First-principles data

Formula	Symmetry	System	Functional	Remark	Isotropic part of the ²⁹Si hyperfine tensor [MHz]	²⁹Si dipolar hyperfine coupling T (A∥ = a_iso + 2T) [MHz]
diamond cubic Si	Fd-3m, #227	substitutional rhodium (Rh_Si), charge 0, spin 1/2, about C3v symmetry, nucleus: Si with 4 Si at 2.35 to 2.36 Å, 6.06 Å from the atom with the most spin, mean of 3 alike	PBEsol on HSE06 geometries	sensitive to the k-mesh; the isotropic part lacks core polarization	-30.7	-4.14